Simulation summary

Task: estimate the r2SCAN result for Ba2Ga4SnGe3 (P-4m2).
Answer: Fermi-level DOS projected onto Ge 4p orbitals (per eV per Ge atom) 0.22

Task: estimate the r2SCAN result for Sc2CoAl4Ge2 (I4/mmm).
Answer: Fermi-level DOS projected onto Sc 3d orbitals (per eV per Sc atom) 0.49, Fermi-level DOS projected onto Co 3d orbitals (per eV per Co atom) 0.26, Fermi-level DOS projected onto Al 3p orbitals (per eV per Al atom) 0.085, Fermi-level DOS projected onto Ge 4s orbitals (per eV per Ge atom) 0.004 and Fermi-level DOS projected onto Ge 4p orbitals (per eV per Ge atom) 0.11

Task: estimate the r2SCAN result for Sr2Cu15Zn2 (R-3m).
Answer: Fermi-level DOS projected onto Sr 4d orbitals (per eV per Sr atom) 0.43, Fermi-level DOS projected onto Cu 3d orbitals (per eV per Cu atom) 0.092 and Fermi-level DOS projected onto Zn 3d orbitals (per eV per Zn atom) 0.006

Task: estimate the r2SCAN result for LiTa2H6 (C2/m).
Answer: Fermi-level DOS projected onto Ta 5d orbitals (per eV per Ta atom) 1.15 and Fermi-level DOS projected onto H 1s orbitals (per eV per H atom) 0.010

Task: estimate the r2SCAN+rVV10 result for Rb5As2I2 (Cmce).
Answer: Fermi-level DOS projected onto As 4s orbitals (per eV per As atom) 0.001, Fermi-level DOS projected onto As 4p orbitals (per eV per As atom) 2.39 and Fermi-level DOS projected onto I 5p orbitals (per eV per I atom) 0.018

Q: What does r2SCAN give for YAuZn3 (Cmcm)?
A: The Fermi-level DOS projected onto Y 4d orbitals (per eV per Y atom) is 0.90, the Fermi-level DOS projected onto Au 5d orbitals (per eV per Au atom) is 0.062 and the Fermi-level DOS projected onto Zn 3d orbitals (per eV per Zn atom) is 0.008.

Q: What does r2SCAN give for Ti2MoRu (P4/mmm)?
A: The Fermi-level DOS projected onto Ti 3d orbitals (per eV per Ti atom) is 0.59, the Fermi-level DOS projected onto Mo 4d orbitals (per eV per Mo atom) is 0.87 and the Fermi-level DOS projected onto Ru 4d orbitals (per eV per Ru atom) is 0.30.

Task: estimate the r2SCAN result for Ti3Pd2In3 (P-62m).
Answer: Fermi-level DOS projected onto Ti 3d orbitals (per eV per Ti atom) 0.76, Fermi-level DOS projected onto Pd 4d orbitals (per eV per Pd atom) 0.20, Fermi-level DOS projected onto In 5s orbitals (per eV per In atom) 0.029 and Fermi-level DOS projected onto In 5p orbitals (per eV per In atom) 0.13

Task: estimate the r2SCAN result for HfZrTi2N4 (P2/m).
Answer: Fermi-level DOS projected onto Hf 5d orbitals (per eV per Hf atom) 0.32, Fermi-level DOS projected onto Zr 4d orbitals (per eV per Zr atom) 0.42, Fermi-level DOS projected onto Ti 3d orbitals (per eV per Ti atom) 0.95 and Fermi-level DOS projected onto N 2p orbitals (per eV per N atom) 0.11

Task: estimate the r2SCAN result for Y3Cu2Zn (P4/mmm).
Answer: Fermi-level DOS projected onto Y 4d orbitals (per eV per Y atom) 0.80, Fermi-level DOS projected onto Cu 3d orbitals (per eV per Cu atom) 0.086 and Fermi-level DOS projected onto Zn 3d orbitals (per eV per Zn atom) 0.015

Task: estimate the r2SCAN result for Fe3Rh13 (Amm2).
Answer: Fermi-level DOS projected onto Fe 3d orbitals (per eV per Fe atom) 0.56 and Fermi-level DOS projected onto Rh 4d orbitals (per eV per Rh atom) 1.05

Task: estimate the r2SCAN result for Ti4Co4Ge7 (I4/mmm).
Answer: Fermi-level DOS projected onto Ti 3d orbitals (per eV per Ti atom) 0.99, Fermi-level DOS projected onto Co 3d orbitals (per eV per Co atom) 0.78, Fermi-level DOS projected onto Ge 4s orbitals (per eV per Ge atom) 0.016 and Fermi-level DOS projected onto Ge 4p orbitals (per eV per Ge atom) 0.14

Q: What does r2SCAN give for HoMoC2 (Pnma)?
A: The Fermi-level DOS projected onto Ho 5d orbitals (per eV per Ho atom) is 0.29, the Fermi-level DOS projected onto Mo 4d orbitals (per eV per Mo atom) is 0.61 and the Fermi-level DOS projected onto C 2p orbitals (per eV per C atom) is 0.20.

Task: estimate the r2SCAN result for Mg5Rh4Ga2 (P-1).
Answer: Fermi-level DOS projected onto Rh 4d orbitals (per eV per Rh atom) 0.25, Fermi-level DOS projected onto Ga 4s orbitals (per eV per Ga atom) 0.027 and Fermi-level DOS projected onto Ga 4p orbitals (per eV per Ga atom) 0.29

Q: What does r2SCAN give for Ni5Si2P3 (Pbca)?
A: The Fermi-level DOS projected onto Ni 3d orbitals (per eV per Ni atom) is 0.31, the Fermi-level DOS projected onto Si 3p orbitals (per eV per Si atom) is 0.23 and the Fermi-level DOS projected onto P 3p orbitals (per eV per P atom) is 0.20.

Q: What does r2SCAN+rVV10 give for Y4ScTe5 (I4/mmm)?
A: The Fermi-level DOS projected onto Y 4d orbitals (per eV per Y atom) is 0.69, the Fermi-level DOS projected onto Sc 3d orbitals (per eV per Sc atom) is 1.00, the Fermi-level DOS projected onto Te 5s orbitals (per eV per Te atom) is 0.007 and the Fermi-level DOS projected onto Te 5p orbitals (per eV per Te atom) is 0.073.

Task: estimate the r2SCAN result for Ca2NiAu3Al4 (P-4m2).
Answer: Fermi-level DOS projected onto Ca 3d orbitals (per eV per Ca atom) 0.45, Fermi-level DOS projected onto Ni 3d orbitals (per eV per Ni atom) 0.61, Fermi-level DOS projected onto Au 5d orbitals (per eV per Au atom) 0.097 and Fermi-level DOS projected onto Al 3p orbitals (per eV per Al atom) 0.51

Task: estimate the r2SCAN+rVV10 result for La6SiSe3S2 (C2/m).
Answer: Fermi-level DOS projected onto La 5d orbitals (per eV per La atom) 0.59, Fermi-level DOS projected onto La 4f orbitals (per eV per La atom) 0.12, Fermi-level DOS projected onto Si 3p orbitals (per eV per Si atom) 0.13, Fermi-level DOS projected onto Se 4p orbitals (per eV per Se atom) 0.061 and Fermi-level DOS projected onto S 3p orbitals (per eV per S atom) 0.041

Q: What does r2SCAN give for AuNpN (P4/nmm)?
A: The Fermi-level DOS projected onto Au 5d orbitals (per eV per Au atom) is 0.027, the Fermi-level DOS projected onto Np 6d orbitals (per eV per Np atom) is 0.13, the Fermi-level DOS projected onto Np 5f orbitals (per eV per Np atom) is 0.99 and the Fermi-level DOS projected onto N 2p orbitals (per eV per N atom) is 0.044.

Task: estimate the r2SCAN result for Sc2ZrRh3 (Cmmm).
Answer: Fermi-level DOS projected onto Sc 3d orbitals (per eV per Sc atom) 0.48, Fermi-level DOS projected onto Zr 4d orbitals (per eV per Zr atom) 0.79 and Fermi-level DOS projected onto Rh 4d orbitals (per eV per Rh atom) 0.60

Q: What does r2SCAN give for Zr5Ru19P12 (P-62m)?
A: The Fermi-level DOS projected onto Zr 4d orbitals (per eV per Zr atom) is 0.66, the Fermi-level DOS projected onto Ru 4d orbitals (per eV per Ru atom) is 0.52 and the Fermi-level DOS projected onto P 3p orbitals (per eV per P atom) is 0.16.

Task: estimate the r2SCAN+rVV10 result for BaAgAs2 (Cmcm).
Answer: Fermi-level DOS projected onto Ba 5d orbitals (per eV per Ba atom) 0.16, Fermi-level DOS projected onto Ag 4d orbitals (per eV per Ag atom) 0.10, Fermi-level DOS projected onto As 4s orbitals (per eV per As atom) 0.031 and Fermi-level DOS projected onto As 4p orbitals (per eV per As atom) 0.45

Task: estimate the r2SCAN result for MgPdPtCu (F-43m).
Answer: Fermi-level DOS projected onto Pd 4d orbitals (per eV per Pd atom) 0.096, Fermi-level DOS projected onto Pt 5d orbitals (per eV per Pt atom) 0.10 and Fermi-level DOS projected onto Cu 3d orbitals (per eV per Cu atom) 0.12

Task: estimate the r2SCAN result for Sr3Rh2Cu (R-3c).
Answer: Fermi-level DOS projected onto Sr 4d orbitals (per eV per Sr atom) 0.31, Fermi-level DOS projected onto Rh 4d orbitals (per eV per Rh atom) 0.92 and Fermi-level DOS projected onto Cu 3d orbitals (per eV per Cu atom) 0.26